Simulation summary

Calculations on MgO (Fm-3m) with DFT-LDA yield a static dielectric constant κ of 9.7. When it is measured, the static permittivity is 9.8 (periclase).